First-principles data

Task: estimate the PBE+D3(BJ) result for InGa$_3$Se$_3$S (P3m1, #156) ((0001)-plane biaxial strain: +1.2%).
Answer: strain normal to the (0001) plane -0.665 %

Q: What does PBE give for PbSi4C5 (R3m) (-3.6% biaxial strain in the (0001) plane)?
A: The strain normal to the (0001) plane is 0.915 %.

Task: estimate the PBE+D3(BJ) result for WMo$_3$S$_6$Se$_2$ (P3m1, #156) ((0001)-plane biaxial strain: +1.5%).
Answer: strain normal to the (0001) plane -0.507 %

Q: What does r2SCAN give for copper aluminum titanium oxide (CuAlTi$_2$O$_6$) (R3, #146) ((0001)-plane biaxial strain: +1.2%)?
A: The strain normal to the (0001) plane is -0.904 %.

Q: What does PBEsol give for Hf2MoCN2 (P3m1) (ε_biax = -1% in the (0001) plane)?
A: The strain normal to the (0001) plane is 0.912 %.

Q: What does PBEsol give for cadmium zinc oxide (CdZnO$_2$) (P3m1, #156) ((0001)-plane biaxial strain: -0.5%)?
A: The strain normal to the (0001) plane is 0.506 %.

Q: What does rev-vdW-DF2 give for GeBi2Sb2Te7 (P-3m1) (+3% biaxial strain in the (0001) plane)?
A: The strain normal to the (0001) plane is -3.246 %.

Task: estimate the PBE+D3(BJ) result for Ti$_2$S$_3$Te (P3m1, #156) ((0001)-plane biaxial strain: +1%).
Answer: strain normal to the (0001) plane -0.446 %

Q: What does PBE+D3(BJ) give for WSTe (P-3m1, #164) ((0001)-plane biaxial strain: -0.75%)?
A: The strain normal to the (0001) plane is 0.284 %.

Q: What does PBE+D3(BJ) give for WNbS4 (P-6m2) (-0.5% biaxial strain in the (0001) plane)?
A: The strain normal to the (0001) plane is 0.098 %.

Task: estimate the rev-vdW-DF2 result for vanadium tungsten molybdenum sulfide (V$_2$WMoS$_8$) (P-6m2, #187) ((0001)-plane biaxial strain: -1.5%).
Answer: strain normal to the (0001) plane 0.641 %

Q: What does PBE+D3(BJ) give for MoSeTe (R3m, #160) ((0001)-plane biaxial strain: +2.4%)?
A: The strain normal to the (0001) plane is -1.563 %.

Q: What does r2SCAN give for TaGe$_2$Sb (R3m, #160) ((0001)-plane biaxial strain: +2%)?
A: The strain normal to the (0001) plane is -1.095 %.

Q: What does LDA give for hafnium molybdenum nitride (HfMoN$_2$) (P-3m1, #164) ((0001)-plane biaxial strain: +2%)?
A: The strain normal to the (0001) plane is -1.081 %.

Q: What does PBEsol give for Sn$_2$Si$_3$C$_2$Ge$_3$ (R3m, #160) ((0001)-plane biaxial strain: +2.4%)?
A: The strain normal to the (0001) plane is -0.992 %.

Q: What does PBEsol give for magnesium zinc oxide (MgZnO$_2$) (P3m1, #156) ((0001)-plane biaxial strain: +3%)?
A: The strain normal to the (0001) plane is -2.171 %.